Computed values

With DFT-r2SCAN, we obtain for Zr4CN (Cmmm) a density of states within about 0.2 eV of the Fermi level of 0.571 states/eV per atom.
With DFT-HSE06, we obtain for GaAlN2 (P4/mmm) (+2% isotropic strain within the (100) plane) a computed band gap of 2.18 eV.
Calculations on BaWAs3 (C2/m) with DFT (LDA) yield a density of states within about 0.2 eV of the Fermi level of 0.416 states/eV per atom.
With DFT-HSE06, we obtain for MnPd2Pb (Fm-3m) (+1.2% biaxial strain in the (001) plane) a density of states within about 0.2 eV of the Fermi level of 0.344 states/eV per atom, a spin polarisation near the Fermi level of -1.66 %, a largest spin moment on one atom of 4.571 μB, an energy relative to the unstrained cell of 1.274 meV/atom and a mean in-plane stress, positive in tension of 0.930 GPa.